Simulation summary

formula  space group  theory  MLIP-relaxed volume [Å³ per atom]  formation energy from a machine learning potential at its own optimized geometries [eV/atom]  MLIP energy above competing phases (MLIP-relaxed structures) [meV/atom]
Sc3Zr3C2S4  P3m1  the learned potential PET-MAD, at its own relaxed structure and not DFT's  16.22  -1.674  84
Li4HfAs2  #166  the learned potential PET-MAD, at its own relaxed structure and not DFT's  15.32  -0.669  201
Y3TiSb5  P63/mcm  the learned potential PET-MAD, at its own relaxed structure and not DFT's  25.42  -0.982  95
Sr3Os2Tc2O12  #6  the learned potential PET-MAD, at its own relaxed structure and not DFT's  12.41  -1.977  51
LiMg5As2N2  #123  the learned potential PET-MAD, at its own relaxed structure and not DFT's  14.45  -0.815  74
Sr2VO2H3  I-4m2  the learned potential PET-OMATPES, at its own relaxed structure and not DFT's  13.06  -1.580  61
CoSnO4H2  #7  the learned potential PET-OMATPES, at its own relaxed structure and not DFT's  10.00  -1.326  44
Li2MnO6H6  P3  the learned potential PET-OMATPES, at its own relaxed structure and not DFT's  7.01  -1.461  68